Q: What does r2SCAN+rVV10 on rev-vdW-DF2 geometries give for an ordered monolayer of the alcohol C8H18O (R-OH → RO* + ½ H2, R = octyl) on adsorbate-free Ni(111) surface (molecules packed at 3.85 per nm², 1 to a cell) (remark: not checked against measurements; uncertain by about 0.2 μB)?
A: The adsorbate-induced shift in the spin moment of the FM slab is -0.2 μB per molecule.

Task: estimate the r2SCAN+rVV10 result for one H2O molecule in vitreous Nb2O5 (lowest-energy interstitial site of one cell, centre 2.37 Å from the nearest pristine host atom, shortest contact with the host H···O 1.82 Å, static configuration) (remark: a learned potential made the glass; for the intact gas, which may also react with the glass).
Answer: 7th highest harmonic vibrational wavenumber of the guest in the rigid glass 270 cm⁻¹, 8th highest harmonic vibrational wavenumber of the guest in the rigid glass 230 cm⁻¹ and 9th highest harmonic vibrational wavenumber of the guest in the rigid glass 210 cm⁻¹